Simulation summary

1. BiSbTe2O7 (C2/m): r2SCAN volume 17 Å³ per atom
2. Zn4AlGaO7 (#194), -1.5% isotropic strain within the (0001) plane: PBEsol calculated band gap 1.1 eV
3. InGaP2 (#156): HSE06 calculated band gap 1.5 eV; vs experimental value: Ga0.5In0.5P (alloy, F-43m): band gap 1.9 eV (298 K, direct, random alloy (disordered Ga/In))
4. HfO2 (#225), at the lattice parameters of AmO2: r2SCAN lowest optical phonon at the zone centre (negative if imaginary) -128.0 cm⁻¹
5. AlB2-type NbB2, +4.5% shear, axes [11-20] and [0001]: PBEsol+DMFT largest lasting moment of a d shell in the paramagnet 0.084 μB, largest instantaneous moment of a d shell 1.678 μB, mass enhancement of the quasiparticles 1.063
6. WSiSe (#129): rev-vdW-DF2 volume 17 Å³ per atom
7. SrCo3O4 (#65): PBEsol magnetic moment 0.6 μB per atom
8. CrMnAl (#107): LAK calculated band gap 0.0 eV
9. wurtzite-stannite Cu2ZnGeS4 (Pmn21), -0.8% uniaxial strain along [010]: MACE-MPA-0+D3(BJ) (machine-learned potential) volume 18 Å³ per atom
10. TiCo2Zn3 (#65): BEEF-vdW magnetic moment 0.2 μB per atom
11. Hf2Mn3Ga (R-3m): r2SCAN volume 14 Å³ per atom
12. ScSbSe3 (#11): SevenNet-l3i5+D3(BJ) (machine-learned potential) volume 26 Å³ per atom